Computed values

| formula | space group | case | theory | remark | result |
|---|---|---|---|---|---|
| F3KMn | Pnma, #62 | Cd-for-Mn substitution, 1-in-8 replacement | HSE06 | not the ground state | net magnetic moment of the simulation cell (spin only) 35 μ_B; largest local magnetic moment (spin contribution) 4.473 μ_B |
| BaCaAuO2Cl | P2/m | - | AM05 | - | average volume per atom 22.2 Å3/atom |
| Ca4Cu | Pm-3m, #221 | Pd-for-Cu substitution, 1-in-8 replacement | r2SCAN | doubtful | ΔE_sub -1.64 eV |
| CrW | P4/nmm, #129 | - | HSE06 | - | density of electronic states g(E) within roughly 0.2 eV on either side of the Fermi level 0.293 states/eV per atom; mean Fermi velocity ⟨v_F⟩ 4.261 10⁵ m/s |
| (10-10)-oriented IrScY surface | P-62m, #189 | t_film = 18.3 Å | HSE06 | - | density of electronic states g(E) within roughly 0.2 eV on either side of the Fermi level 0.850 states/eV per atom |
| (11-20)-oriented Al3Cu4 surface | R3m, #160 | t_film = 4.1 Å | EAM (force field) | - | surface energy per unit area 1.36 J/m² |
| Cl8Hg2PdRb2 | C2/m, #12 | S-for-Cl substitution (1-fold site), 1-in-16 replacement | PBEsol | - | ΔE_sub 1.77 eV |
| (100)-oriented CoGe2Ti2 surface | P4/mbm, #127 | t_film = 6.1 Å | PBEsol | - | density of electronic states g(E) within roughly 0.2 eV on either side of the Fermi level 1.091 states/eV per atom |
| (101)-oriented scheelite-type LuO4V surface | I41/a, #88 | t_film = 4.5 Å | AM05 | - | EA 3.30 eV |
| (001)-oriented P2Ru4Y surface | P42/mnm, #136 | t_film = 7.5 Å | r2SCAN | - | calculated energy band gap 0.00 eV |
| (100)-oriented La3NiPt3 surface | Imm2, #44 | t_film = 10.1 Å | r2SCAN | - | calculated energy band gap 0.00 eV |
| Fe2CoGaC | P2/m | N substituting for C, 1 in 6 | GAM | doubtful: it includes the strain energy of another functional's geometry | ΔE_sub -0.31 eV |
| (110)-oriented Al5Co4Fe surface | P4/mmm, #123 | t_film = 6.0 Å | r2SCAN | doubtful | surface energy per unit area 2.20 J/m² |
| (001)-oriented C3Hf2Nb surface | I4/mmm, #139 | t_film = 13.6 Å | r2SCAN | - | density of electronic states g(E) within roughly 0.2 eV on either side of the Fermi level 0.185 states/eV per atom |
| Zr2PdAu3 | P4mm | Ni substituting for Pd, 1 in 4 | r2SCAN+rVV10 | - | density of electronic states g(E) within roughly 0.4 eV on either side of the Fermi level 0.375 states/eV per atom |
| Ag3Pt3Te8 | R-3m, #166 | neutral antisite Te on the Ag sublattice (6-fold site), 28-atom host supercell | r2SCAN | - | average outward displacement of the defect's nearest neighbors 0.169 Å; maximum host-atom displacement 0.207 Å |